Calculations on the H interstitial near the amorphous Al2O3/bixbyite In2O3(001) interface (7.3 Å into the bixbyite In2O3 from interface 1, bonded to 1 O at charge +1, bonded to 2 In at charge -1) with HSE06 (remark: one site in one model; one charge is only metastable; its depth differs with its charge; this method missed its lab check; includes rebonding) yield an energy gained by relaxing the defect in charge state +1 from the geometry of charge state 0 of 4.99 eV and a configuration coordinate displacement ΔQ for the +1/0 transition of 7.4 amu^½ Å.